Simulation summary

| formula | system | method | remark | lowest helium-ion bombardment energy capable of producing the threshold recoil [eV] | lowest neon-ion bombardment energy capable of producing the threshold recoil [eV] | lowest argon-ion bombardment energy capable of producing the threshold recoil [eV] | lowest krypton-ion bombardment energy capable of producing the threshold recoil [eV] | lowest xenon-ion bombardment energy capable of producing the threshold recoil [eV] | knock-on threshold (incident electron energy) [keV] |
|---|---|---|---|---|---|---|---|---|---|
| HCl-modified H:Si(100)-(2×1) (0.8 added HCl/nm², originally one H per dimer atom) | recoil ejection of H from the surface, PKA: H with 1 H–Si bond to the surface, depth from topmost atom: 0.49 Å, direction: outward normal, cell: 1.18 nm², temperature: 0 K | r2SCAN molecular dynamics | this method missed its lab check on differences between elements' cohesive energies; from the kinematics of one elastic head-on hit from behind, so not a sputtering threshold | 5.59 | 19.8 | 37.5 | 76.6 | 119 | 1.65 |